Computed values

TaPd2Te3 in P21/m | r²SCAN+rVV10 | field gradient Vzz (Ta): 6.87 ×10²¹ V/m² | field gradient's asymmetry (Ta): 0.76 | quadrupole coupling size (Ta): 527 MHz | highest NQR line (Ta): 106 MHz
C₁₂H₂₈Br₁₂Cu₆N₄Pb in R3̄ | r²SCAN+rVV10 | field gradient Vzz (Pb): -5.63 ×10²¹ V/m² | field gradient's asymmetry (Pb): 0.00 | field gradient Vzz (Cu): -1.01 ×10²¹ V/m² | field gradient's asymmetry (Cu): 0.63 | quadrupole coupling size (Cu): 5.35 MHz | highest NQR line (Cu): 2.84 MHz
VCuRb₂Te₄ in Fddd | r²SCAN+rVV10 | field gradient Vzz (Rb): -0.77 ×10²¹ V/m² | field gradient's asymmetry (Rb): 0.61 | quadrupole coupling size (Rb): 2.48 MHz | highest NQR line (Rb): 1.32 MHz | field gradient Vzz (Cu): -0.70 ×10²¹ V/m² | field gradient's asymmetry (Cu): 0.49
LaNiPdGe2 in I-4m2 | r2SCAN | field gradient Vzz (Ge): 8.04 ×10²¹ V/m² | field gradient's asymmetry (Ge): 0.12 | quadrupole coupling size (Ge): 38.1 MHz | highest NQR line (Ge): 6.34 MHz
Ba4Ir3TaO12 in R-3m | r2SCAN | field gradient Vzz (Ta): 5.44 ×10²¹ V/m² | field gradient's asymmetry (Ta): 0.00 | quadrupole coupling size (Ta): 417 MHz | highest NQR line (Ta): 89.4 MHz
Al₂Ag₉La₃ in Immm | r2SCAN | field gradient Vzz (Al): -1.70 ×10²¹ V/m² | field gradient's asymmetry (Al): 0.63 | quadrupole coupling size (Al): 6.02 MHz | highest NQR line (Al): 1.69 MHz
C₁₃H₁₀CdCl₂N₆ in P1̄ | r²SCAN+rVV10 | field gradient Vzz (Cd): -8.23 ×10²¹ V/m² | field gradient's asymmetry (Cd): 0.56
V₂SnBaO₈ in C2/m | r2SCAN | field gradient Vzz (Ba): -16.0 ×10²¹ V/m² | field gradient's asymmetry (Ba): 0.16 | quadrupole coupling size (Ba): 91.0 MHz | highest NQR line (Ba): 45.7 MHz | field gradient Vzz (Sn): -2.04 ×10²¹ V/m² | field gradient's asymmetry (Sn): 0.94